First-principles data

Formula  Space group  System  Functional  E$_{vac}$ − E$_F$ [eV]  experiment
Sr$_2$Mg$_3$Cu$_2$  C2/m  (20-1) surface, Mg-terminated, with Cu, Mg and Cu beneath  r2SCAN meta-GGA  3.6  -
Nb2CP  P63/mmc  (10-10) surface, ending in P (out of Nb2P) over 2 Nb (out of Nb2P) and 2 C  r2SCAN meta-GGA  4.3  -
PtP$_2$O$_7$ (platinum(IV) pyrophosphate)  P2$_1$/c  (010) surface, terminated by half a plane of Pt, with O beneath  r2SCAN meta-GGA  7.9  -
Hf (hafnium metal)  P6/mmm  (10-10) surface, Hf-terminated, with Hf beneath  r2SCAN meta-GGA  3.3  Hf (P63/mmc): work function = 3.53 eV (thermionic)
SrVOSe$_2$  C2/m  (100) surface, terminated by half a plane of Se, with Se and 2 V beneath  r2SCAN meta-GGA  5.3  -
Mg$_7$Zr  I4/mmm  (001) surface, terminated by 2 Mg, with MgZr beneath  r2SCAN meta-GGA  3.0  -
LaPtO$_3$  Pbcm  (110) surface, terminated by 2 O, with La beneath  r2SCAN meta-GGA  4.0  -
cubic Laves phase HfCo$_2$  -  (100) surface, Hf-terminated, with 2 Co beneath  r2SCAN meta-GGA  3.4  -
PdAu$_4$In$_2$  Cmmm  (110) surface, AuIn-terminated, with PdAu beneath  r2SCAN meta-GGA  4.3  -
Sr$_8$Rh$_5$  Pm-3m  (110) surface, Sr$_4$Rh$_2$-terminated, with Sr$_4$Rh$_3$ beneath  r2SCAN meta-GGA  2.8  -
TiCoPtZn  F-43m  (111) surface, terminated by half a plane of Co, with Ti beneath  r2SCAN meta-GGA  3.8  -
LaPdIn4  Cmcm  (010) surface, ending in half a plane of In over In  r2SCAN meta-GGA  4.1  -
BaSr2Ca  Fm-3m  (100) surface, ending in 2 Sr over BaCa  r2SCAN meta-GGA  2.5  -
Y$_3$Co$_2$Ge$_4$  C2/m  (001) surface, Ge-terminated, with Y beneath  r2SCAN meta-GGA  4.2  -
B$_6$C  R-3m  (10-14) surface, B-terminated, with 2 B beneath  r2SCAN meta-GGA  4.9  -
Np$_2$Se$_5$  P4$_2$/nmc  (001) surface, terminated by 2 Se, with Np beneath  r2SCAN meta-GGA  4.8  -